Relaxed structures from a DFT study of SiH3SiHSiH3 adsorbed on Ru/Si-terminated CsCl-type RuSi(110) precovered with 14.4 Si per nm²

They can include metastable forms and reference structures, such as a clean host or a free molecule. Learned potentials proposed many of the starting structures, and made any amorphous part.

A slab (H7Ru32Si49), relaxed in rev-vdW-DF2 with the first 32 atoms held:
88
Lattice="10.1525 0 0 -3.3842 9.5719 0 0 0 27.5" pbc="T T F"
Ru 0.846 1.196 6
Si 3.384 1.196 6
Ru 5.922 1.196 6
Si 8.46 1.196 6
Si 0 3.59 6
Ru 2.538 3.59 6
Si 5.076 3.59 6
Ru 7.614 3.59 6
Ru -0.846 5.982 6
Si 1.692 5.982 6
Ru 4.23 5.982 6
Si 6.768 5.982 6
Si -1.692 8.375 6
Ru 0.846 8.375 6
Si 3.384 8.375 6
Ru 5.922 8.375 6
Si 0 0 8.072
Ru 2.538 0 8.072
Si 5.076 0 8.072
Ru 7.614 0 8.072
Ru -0.846 2.393 8.072
Si 1.692 2.393 8.072
Ru 4.23 2.393 8.072
Si 6.768 2.393 8.072
Si -1.692 4.786 8.072
Ru 0.846 4.786 8.072
Si 3.384 4.786 8.072
Ru 5.922 4.786 8.072
Ru -2.538 7.179 8.072
Si 0 7.179 8.072
Ru 2.538 7.179 8.072
Si 5.076 7.179 8.072
Si 3.422 1.235 10.14
Ru 5.921 1.182 10.145
Ru 2.546 3.587 10.14
Si 5.083 3.609 10.134
Ru 7.603 3.589 10.118
Ru 4.223 5.985 10.146
Si 6.795 6.021 10.122
Si -1.677 8.403 10.136
Ru 0.843 8.367 10.135
Ru 5.92 8.381 10.139
Si 8.436 1.145 10.159
Ru 0.855 1.191 10.152
Si -0.026 3.539 10.161
Si 1.67 5.929 10.184
Ru -0.856 5.979 10.152
Si 3.357 8.326 10.17
Si 6.727 2.424 12.126
Si -0.045 7.216 12.141
Si 0.025 0.03 12.236
Ru 2.635 0.137 12.216
Ru 9.133 2.249 12.192
Si 1.717 2.369 12.176
Ru 4.31 2.543 12.243
Ru 0.751 4.59 12.215
Si -1.669 4.748 12.167
Ru 5.998 4.932 12.187
Ru 2.372 7.021 12.243
Si 5.084 7.163 12.173
Ru -2.479 7.326 12.231
Ru 4.126 9.391 12.228
Si 1.708 9.535 12.19
Si 3.428 4.808 12.255
Si 7.322 5.694 14.246
Si 3.953 0.978 14.296
Si 5.877 3.673 14.297
Si 7.692 2.031 14.381
Si 1.133 3.21 14.436
Si -0.498 4.893 14.444
Si 0.899 6.789 14.411
Si -0.767 8.554 14.427
Si 6.289 0.144 14.459
Si -0.208 1.248 14.457
Si 3.142 6 14.526
Si 4.463 7.962 14.461
Si 6.992 8.175 14.52
Si 3.543 3.432 14.993
Si 3.67 3.386 17.363
H 5.347 6.115 17.438
H 5.287 0.656 17.473
H 6.753 4.143 17.578
H 2.895 0.294 17.675
H 2.39 3.899 17.967
Si 5.463 4.747 18.037
Si 4.026 1.183 18.087
H 5.51 4.88 19.525
H 4.168 1.112 19.575

A slab (H7Ru32Si49), relaxed in rev-vdW-DF2 with the first 32 atoms held:
88
Lattice="10.1525 0 0 -3.3842 9.5719 0 0 0 27.5" pbc="T T F"
Ru 0.846 1.196 6
Si 3.384 1.196 6
Ru 5.922 1.196 6
Si 8.46 1.196 6
Si 0 3.59 6
Ru 2.538 3.59 6
Si 5.076 3.59 6
Ru 7.614 3.59 6
Ru -0.846 5.982 6
Si 1.692 5.982 6
Ru 4.23 5.982 6
Si 6.768 5.982 6
Si -1.692 8.375 6
Ru 0.846 8.375 6
Si 3.384 8.375 6
Ru 5.922 8.375 6
Si 0 0 8.072
Ru 2.538 0 8.072
Si 5.076 0 8.072
Ru 7.614 0 8.072
Ru -0.846 2.393 8.072
Si 1.692 2.393 8.072
Ru 4.23 2.393 8.072
Si 6.768 2.393 8.072
Si -1.692 4.786 8.072
Ru 0.846 4.786 8.072
Si 3.384 4.786 8.072
Ru 5.922 4.786 8.072
Ru -2.538 7.179 8.072
Si 0 7.179 8.072
Ru 2.538 7.179 8.072
Si 5.076 7.179 8.072
Si 3.417 1.236 10.134
Ru 5.912 1.186 10.149
Ru 2.54 3.587 10.123
Si 5.102 3.623 10.135
Ru 7.608 3.577 10.125
Ru 4.219 5.985 10.142
Si 3.363 8.329 10.148
Si -1.674 8.407 10.141
Ru 0.837 8.368 10.12
Ru 5.934 8.37 10.12
Si 8.429 1.15 10.176
Ru 0.84 1.198 10.155
Si -0.021 3.542 10.164
Si 1.66 5.935 10.167
Ru -0.863 5.976 10.163
Si 6.786 6.008 10.166
Si 0.021 0.047 12.223
Ru 2.647 0.139 12.197
Ru 9.141 2.266 12.229
Si 1.701 2.371 12.198
Si 6.715 2.426 12.185
Ru 4.295 2.558 12.209
Ru 0.777 4.603 12.209
Si -1.656 4.726 12.181
Si 3.407 4.817 12.204
Ru 6.03 4.934 12.193
Ru 2.391 7.046 12.208
Si -0.041 7.225 12.159
Si 5.089 7.153 12.185
Ru -2.482 7.358 12.243
Ru 4.164 9.382 12.188
Si 1.739 9.526 12.177
Si 7.508 5.824 14.212
Si 4.144 1.088 14.268
Si 6.446 0.308 14.406
Si -0.343 5.008 14.432
Si 3.257 6.154 14.429
Si 0.999 6.939 14.428
Si -0.154 1.386 14.457
Si 7.767 2.262 14.477
Si 1.292 3.312 14.5
Si 3.884 3.636 14.455
Si 4.604 8.111 14.468
Si 7.12 8.362 14.509
Si -0.627 8.751 14.491
Si 6.234 4.046 15.123
H 5.237 7.372 17.434
Si 6.353 4.388 17.456
H -1.19 6.219 17.47
H 3.456 5.737 17.643
H -0.658 3.867 17.756
Si -1.621 4.948 18.133
Si 4.847 6.079 18.081
H 5.936 3.121 18.155
H -1.561 5.147 19.614
H 4.845 6.276 19.563

A slab (H7Ru32Si49), relaxed in rev-vdW-DF2 with the first 32 atoms held:
88
Lattice="10.1525 0 0 -3.3842 9.5719 0 0 0 27.5" pbc="T T F"
Ru 0.846 1.196 6
Si 3.384 1.196 6
Ru 5.922 1.196 6
Si 8.46 1.196 6
Si 0 3.59 6
Ru 2.538 3.59 6
Si 5.076 3.59 6
Ru 7.614 3.59 6
Ru -0.846 5.982 6
Si 1.692 5.982 6
Ru 4.23 5.982 6
Si 6.768 5.982 6
Si -1.692 8.375 6
Ru 0.846 8.375 6
Si 3.384 8.375 6
Ru 5.922 8.375 6
Si 0 0 8.072
Ru 2.538 0 8.072
Si 5.076 0 8.072
Ru 7.614 0 8.072
Ru -0.846 2.393 8.072
Si 1.692 2.393 8.072
Ru 4.23 2.393 8.072
Si 6.768 2.393 8.072
Si -1.692 4.786 8.072
Ru 0.846 4.786 8.072
Si 3.384 4.786 8.072
Ru 5.922 4.786 8.072
Ru -2.538 7.179 8.072
Si 0 7.179 8.072
Ru 2.538 7.179 8.072
Si 5.076 7.179 8.072
Ru 0.841 1.198 10.145
Si 3.411 1.234 10.123
Ru 2.537 3.595 10.136
Si 5.09 3.616 10.135
Ru 7.61 3.585 10.13
Ru -0.85 5.972 10.147
Si 6.806 6.021 10.143
Si -1.687 8.393 10.141
Ru 0.834 8.375 10.118
Ru 5.931 8.374 10.144
Si 8.439 1.144 10.181
Ru 5.914 1.193 10.152
Si -0.027 3.541 10.168
Si 1.668 5.932 10.158
Ru 4.241 5.977 10.151
Si 3.359 8.327 10.164
Si 6.724 2.432 12.136
Si -0.041 7.216 12.129
Ru 2.613 0.143 12.19
Ru 9.141 2.243 12.229
Si 1.7 2.376 12.171
Ru 4.288 2.535 12.227
Ru 0.745 4.606 12.222
Si -1.676 4.748 12.186
Si 3.409 4.814 12.232
Ru 6.017 4.918 12.217
Ru 2.368 7.034 12.188
Si 5.098 7.152 12.175
Ru 4.137 9.381 12.222
Si 1.716 9.532 12.167
Si 0.047 0.025 12.259
Ru -2.461 7.329 12.259
Si 3.939 0.91 14.25
Si 7.342 5.723 14.304
Si -0.869 8.464 14.312
Si 6.266 0.095 14.449
Si 7.67 1.983 14.398
Si 5.998 3.745 14.425
Si 0.931 6.815 14.376
Si 4.519 7.989 14.435
Si -0.239 1.197 14.505
Si 1.074 3.166 14.455
Si 3.603 3.389 14.514
Si -0.471 4.927 14.451
Si 3.179 6.027 14.453
Si 6.942 8.147 14.949
H 1.997 1.174 17.338
Si 7.087 8.056 17.315
H -0.048 7.053 17.412
H -1.608 5.199 17.519
H -0.338 1.578 17.864
H 5.786 7.591 17.914
Si -1.353 6.598 17.989
Si 0.813 0.648 18.09
H 1.145 0.652 19.549
H -1.222 6.582 19.479

A slab (H7Ru32Si49), relaxed in rev-vdW-DF2 with the first 32 atoms held:
88
Lattice="10.1525 0 0 -3.3842 9.5719 0 0 0 27.5" pbc="T T F"
Ru 0.846 1.196 6
Si 3.384 1.196 6
Ru 5.922 1.196 6
Si 8.46 1.196 6
Si 0 3.59 6
Ru 2.538 3.59 6
Si 5.076 3.59 6
Ru 7.614 3.59 6
Ru -0.846 5.982 6
Si 1.692 5.982 6
Ru 4.23 5.982 6
Si 6.768 5.982 6
Si -1.692 8.375 6
Ru 0.846 8.375 6
Si 3.384 8.375 6
Ru 5.922 8.375 6
Si 0 0 8.072
Ru 2.538 0 8.072
Si 5.076 0 8.072
Ru 7.614 0 8.072
Ru -0.846 2.393 8.072
Si 1.692 2.393 8.072
Ru 4.23 2.393 8.072
Si 6.768 2.393 8.072
Si -1.692 4.786 8.072
Ru 0.846 4.786 8.072
Si 3.384 4.786 8.072
Ru 5.922 4.786 8.072
Ru -2.538 7.179 8.072
Si 0 7.179 8.072
Ru 2.538 7.179 8.072
Si 5.076 7.179 8.072
Ru 0.837 1.198 10.143
Si -0.022 3.543 10.147
Ru 2.552 3.583 10.121
Si 5.094 3.621 10.142
Ru 7.605 3.582 10.12
Ru -0.856 5.972 10.147
Si 6.8 6.023 10.133
Si -1.666 8.41 10.135
Ru 0.84 8.364 10.126
Ru 5.922 8.375 10.123
Si 8.428 1.149 10.168
Si 3.402 1.222 10.168
Ru 5.906 1.19 10.165
Si 1.661 5.935 10.175
Ru 4.224 5.984 10.154
Si 3.363 8.329 10.167
Si 0.02 0.03 12.204
Ru 2.646 0.144 12.198
Ru 9.158 2.26 12.207
Si 1.706 2.365 12.187
Si 6.727 2.44 12.158
Ru 4.286 2.57 12.246
Ru 0.78 4.594 12.186
Si -1.646 4.74 12.175
Si 3.405 4.831 12.222
Ru 6.029 4.923 12.195
Ru 2.372 7.051 12.228
Si -0.056 7.21 12.182
Si 5.083 7.156 12.196
Ru -2.475 7.341 12.203
Ru 4.161 9.389 12.215
Si 1.728 9.512 12.186
Si 4.131 1.044 14.223
Si 7.53 5.876 14.266
Si 6.427 0.224 14.446
Si -0.129 1.365 14.429
Si 7.769 2.156 14.424
Si -0.324 5.091 14.403
Si -2.887 8.418 14.449
Si 1.219 3.322 14.47
Si 3.735 3.576 14.512
Si 6.142 3.969 14.489
Si 3.23 6.169 14.454
Si 0.999 7.045 14.471
Si 4.676 8.096 14.503
Si -0.536 8.83 15.098
Si -0.52 9.023 17.445
H 1.768 2.46 17.527
H 0 0.798 17.6
H -0.406 5.838 17.704
H 7.49 6.717 17.814
H 0.86 9.33 17.955
Si 1.368 1.137 18.104
Si -1.252 6.942 18.259
H 1.305 1.267 19.592
H -1.207 6.874 19.751

A slab (H7Ru32Si49), relaxed in rev-vdW-DF2 with the first 32 atoms held:
88
Lattice="10.1525 0 0 -3.3842 9.5719 0 0 0 27.5" pbc="T T F"
Ru 0.846 1.196 6
Si 3.384 1.196 6
Ru 5.922 1.196 6
Si 8.46 1.196 6
Si 0 3.59 6
Ru 2.538 3.59 6
Si 5.076 3.59 6
Ru 7.614 3.59 6
Ru -0.846 5.982 6
Si 1.692 5.982 6
Ru 4.23 5.982 6
Si 6.768 5.982 6
Si -1.692 8.375 6
Ru 0.846 8.375 6
Si 3.384 8.375 6
Ru 5.922 8.375 6
Si 0 0 8.072
Ru 2.538 0 8.072
Si 5.076 0 8.072
Ru 7.614 0 8.072
Ru -0.846 2.393 8.072
Si 1.692 2.393 8.072
Ru 4.23 2.393 8.072
Si 6.768 2.393 8.072
Si -1.692 4.786 8.072
Ru 0.846 4.786 8.072
Si 3.384 4.786 8.072
Ru 5.922 4.786 8.072
Ru -2.538 7.179 8.072
Si 0 7.179 8.072
Ru 2.538 7.179 8.072
Si 5.076 7.179 8.072
Ru 0.842 1.198 10.145
Si 3.411 1.235 10.122
Ru 5.913 1.194 10.149
Ru 2.536 3.596 10.134
Si 5.093 3.617 10.134
Ru 7.613 3.585 10.13
Ru 4.241 5.976 10.146
Si 6.805 6.021 10.145
Si -1.688 8.393 10.149
Ru 0.834 8.375 10.117
Ru 5.936 8.372 10.147
Si 8.438 1.144 10.18
Si -0.026 3.541 10.17
Si 1.665 5.931 10.157
Ru -0.855 5.977 10.158
Si 3.358 8.325 10.159
Si 6.724 2.429 12.138
Si -0.043 7.228 12.134
Ru 2.619 0.148 12.189
Ru 9.141 2.242 12.23
Si 1.7 2.376 12.172
Ru 4.289 2.539 12.224
Ru 0.749 4.603 12.225
Si -1.673 4.74 12.192
Si 3.41 4.814 12.226
Ru 6.016 4.917 12.21
Ru 2.37 7.031 12.181
Si 5.089 7.147 12.171
Ru 4.135 9.379 12.211
Si 1.717 9.531 12.165
Si 0.046 0.033 12.253
Ru -2.468 7.343 12.291
Si 3.954 0.931 14.249
Si 7.361 5.716 14.303
Si -0.835 8.491 14.331
Si 6.274 0.114 14.441
Si 7.676 2.004 14.403
Si 6.004 3.764 14.433
Si 3.185 6.038 14.444
Si 0.938 6.819 14.371
Si 4.516 8.005 14.429
Si -0.236 1.211 14.505
Si 1.085 3.173 14.46
Si 3.611 3.412 14.511
Si -0.46 4.932 14.457
Si 6.951 8.169 14.873
Si 7.105 7.883 17.22
H 5.097 5.394 17.384
H 1.625 1.212 17.515
H -1.793 7.113 17.53
H 4 7.521 17.779
H 9.391 1.203 17.951
Si 5.238 6.726 18.054
Si 0.514 0.453 18.172
H 5.34 6.506 19.529
H 0.782 0.398 19.643
